DFT results

amorphous In-Ga-Zn oxide (In:Ga:Zn = 1:4:1), O atom (neighbours Ga at 1.83 Å (which has 4 O), Ga at 1.86 Å (4 O); H at 2.22 Å; 2.22 Å from the defect) at interstitial H (charge 0; as H on metal; nearest metals Zn at 1.7 Å, Ga at 2.1 Å, Ga at 2.6 Å, Ga at 2.7 Å and Ga at 3.1 Å) by HSE06 on r²SCAN geometries (remark: a learned potential made the glass; this form is never the stable one in HSE06) => isotropic component of the ¹⁷O hyperfine tensor -29.5 MHz, ¹⁷O hyperfine tensor eigenvalue closest to zero -14.4 MHz, ¹⁷O HFC tensor principal value of intermediate magnitude -14.7 MHz, largest-magnitude principal component of the oxygen-17 hyperfine interaction -59.4 MHz